With r2SCAN meta-GGA, we obtain for neutral Se_Ni in ullmannite-type NiSbSe (24-atom simulation cell, with respect to the elemental phases) a defect formation enthalpy ΔHf of 1.80 eV.
Calculations on neutral Cl_i in ordered Cs0.75Rb0.25Cl [Cmmm] (supercell size: 32 atoms) with PBE+rVV10L yield a net spin magnetic moment per cell of 1 Bohr magnetons and a highest spin magnetic moment among all atomic sites of 0.379 Bohr magnetons.
With DFT (PBE), we obtain for B substituting for N (next to 3 Mo and 3 W) in TaWMo2N4 [P3m1] (25% B) an electronic density of states near the Fermi level (within about 0.4 eV) of 0.285 states/eV per atom.
With LDA+U, we obtain for ordered Hf0.5Ti0.5O2(001) [P2_1] (thickness t = 10.2 Å) a VBM depth below vacuum of 4.38 eV.
Calculations on N5Ti3VZr(110) [I4mm] (thickness t = 6.5 Å) with DFT (PBE) (remark: doubtful) yield a spin polarization near the Fermi level of 1.74 %.
Calculations on a (11-20) slab of IGZO (InGaZnO4) [R3m] (thickness t = 8.2 Å) with DFT-LDA yield a mean nearest-neighbour (NN) spacing of 1.921 Å, a film thickness (nucleus to nucleus) of 6.748 Å and a shortest interatomic distance d_min of 1.829 Å.
Calculations on GaTi2(10-10) [P6_3/mmc] (thickness t = 7.7 Å) with DFT (PBEsol) yield a calculated band gap of 0.00 eV.
With DFT-LDA, we obtain for AsFe2Ga(100) [P2_1] (thickness t = 4.5 Å) (remark: doubtful) a surface energy γ of 1.58 J/m².
With CHGNet 0.3.0 (machine-learned potential), we obtain for CoCuO8Rh4 [F-43m] a polycrystalline transverse sound velocity of 2.034 km s⁻¹ and an elastic-constant Debye temperature TD of 303.8 K.
Calculations on a 2D slab of ordered GaTe0.5Se0.5 [P3m1] (3L) with HSE06@PBE (remark: doubtful) yield a VBM depth below vacuum of 4.76 eV.
Calculations on N2ScY(110) [P4/mmm] (thickness t = 9.5 Å) with HSE06 hybrid DFT yield a VBM depth below vacuum of 3.72 eV.
With DFT (PBE), we obtain for Ag4Ba2HfO8Zr [P-1] a mixing energy relative to BaAg2HfO4 and BaAg2ZrO4 in the C2/m structure of -0.122 meV/atom.